First-principles data

With HSE06, we obtain for W2Te3S in Pm a calculated least direct gap of 1.39 eV. Calculations on CaCr2Cl6 in P-1, #2 with r2SCAN+rVV10 yield a largest atomic moment of 3.40 μB, a magnetisation of 0.00 T and a lead of parallel spins over the best other order of -14 meV per magnetic atom. With HSE06, we obtain for CsTaSe3 in P63/mmc a magnetic moment of 0.00 μB/atom. With r²SCAN, we obtain for In4PbBi5 in I-4 a density of 7.10 g/cm³, an energy above competing phases of 52 meV/atom, a cohesive energy of 2.40 eV/atom and a states at Fermi level of 0.31 per eV per atom.